Computed values

Er5As4Se [Immm, #71]
functional: linear response in r2SCAN
electron-phonon coupling parameter λ_el-ph: 0.16